| Formula | System | Method | Work function [eV] |
|---|---|---|---|
| IrB | (11-20) film, about 14 Å thick, with Ru for the outermost Ir | HISS | 4.59 |